When a loss peak (mostly the O-H stretch of hydrogen-bonded OH bonded to Si) in the infrared difference spectrum (after less before, reacting groups only, field normal to the surface, 20 cm-1 line width) of the step O-Hf(OMe)3* + H2S → O-Hf(OMe)2(SH)* + MeOH (earlier: Hf(OMe)4 monomer binds at O-H and loses OMe as MeOH) on α-cristobalite SiO2(101) with 4.9 single silanols per nm² (1.6 nm² cell) is calculated with r2SCAN+rVV10 (remark: such values missed their lab check in r2SCAN+rVV10; the product may have lower forms), the band position (harmonic approximation) is 3384 1/cm.